Computed values

crystal, symmetry, theory, result, experiment
HgMnS2, P-4m2, "r²SCAN, averaged at 300 K", direction-averaged hole mass 2.74 m0, -
NaLa2Zn5I2, R-3m, DFT-r2SCAN, V/N 24.8 Å³ per atom, -
Heusler LuNi2Sn, Fm-3m, DFT-r2SCAN, ρ_ph(300 K) along the best-conducting direction (r2SCAN) 46.18 μΩ·cm, -
Cs2RbCoCl6, Fm-3m, DFT-HSE06, computed E_g (direct) 3.54 eV, -
ReAl3B8, R-3m, DFT-r2SCAN, net spin moment 0.00 μB/atom, -
Fe2Si (diiron silicide), P-3m1, DFT-r2SCAN, V/N 10.6 Å³ per atom, -
NaOH (caustic soda), P2_1, DFT-r2SCAN, crystal density 2.25 g cm⁻³; formation energy with respect to competing phases -136 meV atom⁻¹; cohesive energy E_c 3.52 eV/atom, "NaOH (Cmcm): density = 2.03 g/cm³, cohesive energy = 999.75 kJ/mol (298 K)"
LaTh2, P-3m1, isotropic Eliashberg theory in PBEsol, superconducting critical temperature T_c from the isotropic Eliashberg equations 6.3 K, -
Pr4As3, I-43d, "PBEsol, Reuss's bound at 300 K", bulk modulus in the Reuss approximation at room temperature calculated with the PBEsol functional 70 GPa, -
matlockite (PbClF), P4/nmm, DFT-r2SCAN, ω_max(Γ) without LO-TO splitting 293 cm^-1; Raman shift of the strongest line from 120 to 400 cm⁻¹ 163 cm^-1; dS/dΩ of the strongest Raman line within 120–400 cm⁻¹ 174.6 10⁻⁹ per cm and steradian; Raman efficiency summed over all non-longitudinal modes between 120 and 400 cm⁻¹ 388.0 10⁻⁹ per cm and steradian; integrated intensity of the strongest Raman peak between 120 and 400 cm⁻¹ relative to the whole spectrum 38 %, -
NdVO4 (neodymium orthovanadate), I4_1/amd, DFT-r2SCAN, rigidity modulus 43 GPa; elastic modulus (E) 115 GPa, -
Y2AsO4(N3), P-1, DFT-r2SCAN, high-frequency relative permittivity 3.55, -